* α-cristobalite SiO$_{2}$(101) with a single-silanol density of 4.9 nm⁻², reaction O-BMe2* + NH3 → O-BMe(NH2)* + CH4 (co-reactant's ligand exchange; following O-H* + BMe3 → O-BMe2* + CH4; the grafted B is bonded to one O of the surface), 1.63 nm² cell: r2SCAN+rVV10 (remark: this method missed its lab check on barriers) ΔE‡ relative to the adsorbed reactants 1.56 eV, ΔE$_{TS}$ (vs. separated reactants) 0.58 eV, reverse activation barrier E$_{a}$,r with respect to the adsorbed products 2.04 eV